Computed values

Task: estimate the r²SCAN result for SnSi5 (space group Imm2) (uniaxially strained by -4.5% along [001], zero transverse strain).
Answer: energy relative to the unstrained cell 20.96 meV/atom and uniaxial stress, positive in tension -6.808 GPa

Q: What does SevenNet-0 (machine-learned potential) give for CdBeSSe (space group Pmn21) (ε_biax = +2.4% in the (001) plane, all other strains zero)?
A: The energy relative to the unstrained cell is 10.30 meV/atom and the mean in-plane stress, positive in tension is 3.094 GPa.

Task: estimate the MACE-MPA-0 (machine-learned potential) result for SiO2 (silicon dioxide) (space group P21/c) ((100)-plane biaxial strain: +0.75%).
Answer: energy relative to the unstrained cell 0.355 meV/atom and mean in-plane stress, positive in tension 0.477 GPa

Task: estimate the GGA-PBEsol result for Na2TaBiO6 (space group R3) ((0001)-plane biaxial strain: -0.8%).
Answer: energy relative to the unstrained cell 1.095 meV/atom and mean in-plane stress, positive in tension -1.768 GPa

Task: estimate the GGA-PBEsol result for HgTe (space group F-43m) (-1.5% uniaxial strain along [110], other dimensions held).
Answer: energy relative to the unstrained cell 1.550 meV/atom and uniaxial stress, positive in tension -0.972 GPa

Task: estimate the GGA-PBEsol result for AlSiCN (space group P3m1) (ε_biax = +2.4% in the (0001) plane, all other strains zero).
Answer: energy relative to the unstrained cell 19.69 meV/atom and mean in-plane stress, positive in tension 12.10 GPa

Task: estimate the PET-OMat-S (machine-learned potential) result for α-Si3N4 (space group P31c) (+1.5% biaxial strain in the (11-20) plane).
Answer: energy relative to the unstrained cell 6.544 meV/atom and mean in-plane stress, positive in tension 6.604 GPa

Task: estimate the rev-vdW-DF2 result for WMoS3Se (space group P3m1) (+3.6% uniaxial strain along [0001], other dimensions held).
Answer: energy relative to the unstrained cell 2.469 meV/atom and uniaxial stress, positive in tension 1.315 GPa

Q: What does r²SCAN give for RbCdCl3 (rubidium cadmium chloride) (space group P63/mmc) ((10-10)-plane biaxial strain: +1.5%)?
A: The energy relative to the unstrained cell is 1.423 meV/atom and the mean in-plane stress, positive in tension is 0.506 GPa.

Task: estimate the AM05 result for AlB2P2As (space group I-4m2) (ε_biax = +2% in the (001) plane, all other strains zero).
Answer: energy relative to the unstrained cell 10.10 meV/atom and mean in-plane stress, positive in tension 5.180 GPa

Q: What does GGA-PBEsol give for B2NP (space group P-4m2) (-1.2% biaxial strain in the (110) plane)?
A: The energy relative to the unstrained cell is 4.354 meV/atom and the mean in-plane stress, positive in tension is -6.828 GPa.

Task: estimate the r²SCAN result for InGaZnO4 (space group R3m) (-1% biaxial strain in the (0001) plane).
Answer: energy relative to the unstrained cell 2.298 meV/atom and mean in-plane stress, positive in tension -3.019 GPa

Task: estimate the r²SCAN result for monoclinic gallium sesquisulfide (under uniaxial strain of -0.5% in the [010] direction).
Answer: energy relative to the unstrained cell 0.098 meV/atom and uniaxial stress, positive in tension -0.285 GPa

Task: estimate the PBEsol+D3 result for Ga2AlBN4 (space group P-42m) ((001)-plane biaxial strain: +1.5%).
Answer: energy relative to the unstrained cell 4.253 meV/atom and mean in-plane stress, positive in tension 4.920 GPa

Q: What does GGA-PBEsol give for K4IBrCl2F4 (space group Amm2) (ε_biax = -4.5% in the (001) plane, all other strains zero)?
A: The energy relative to the unstrained cell is 16.98 meV/atom and the mean in-plane stress, positive in tension is -2.910 GPa.

Q: What does rigid-ion Morse (force field) give for hexagonal zinc metatitanate (under uniaxial strain of +1.5% in the [0001] direction)?
A: The energy relative to the unstrained cell is 1.778 meV/atom and the uniaxial stress, positive in tension is 3.647 GPa.

Q: What does DFT-LDA give for Au3Cu (space group Pm-3m) (+1% biaxial strain in the (110) plane)?
A: The energy relative to the unstrained cell is 1.498 meV/atom and the mean in-plane stress, positive in tension is 1.975 GPa.

Task: estimate the DFT-LDA result for h-boron nitride (space group P63/mmc) (under uniaxial strain of +2.4% in the [1-100] direction).
Answer: energy relative to the unstrained cell 13.29 meV/atom and uniaxial stress, positive in tension 20.81 GPa

Q: What does GGA-PBEsol give for Na2YBiTe4 (space group P2/m) ((100)-plane biaxial strain: -2%)?
A: The energy relative to the unstrained cell is 4.034 meV/atom and the mean in-plane stress, positive in tension is -1.056 GPa.

Q: What does GGA-PBEsol give for LiCd2GaS4 (space group I-42m) ((001)-plane biaxial strain: -3%)?
A: The energy relative to the unstrained cell is 6.123 meV/atom and the mean in-plane stress, positive in tension is -1.516 GPa.

Q: What does PBEsol+D3(BJ) give for NaLiTeO4 (space group I-4) (under uniaxial strain of +2.4% in the [110] direction)?
A: The energy relative to the unstrained cell is 0.524 meV/atom and the uniaxial stress, positive in tension is 0.421 GPa.

Task: estimate the SCAN+rVV10 result for Bi2Se3 (space group P21/m) (-4.5% biaxial strain in the (100) plane).
Answer: energy relative to the unstrained cell 29.63 meV/atom and mean in-plane stress, positive in tension -3.400 GPa

Task: estimate the GGA-PBEsol result for GaAl5PAs5 (space group P3m1) (+2.4% biaxial strain in the (0001) plane).
Answer: energy relative to the unstrained cell 12.84 meV/atom and mean in-plane stress, positive in tension 3.691 GPa

Q: What does PET-MAD-S 1.6 (machine-learned potential) give for SiC (silicon carbide) (space group P42/mnm) (under uniaxial strain of -2% in the [100] direction)?
A: The energy relative to the unstrained cell is 4.024 meV/atom and the uniaxial stress, positive in tension is -5.910 GPa.